Simulation summary

Task: estimate the HSE06 on r²SCAN geometries result for the recoil ejection of Hf from the surface of hydroxylated monoclinic HfO2(001), with 7.6 bridging OH per nm², then modified (OH replaced by F: 5.7 per nm²) (Hf launched straight out along the surface normal, 4×Hf-O + 2×Hf-F bonds, 1.16 Å under the highest atom, A = 1.06 nm², T = 0 K) (remark: not checked against measurements).
Answer: frozen-geometry removal energy E_rem of neutral Hf 25.60 eV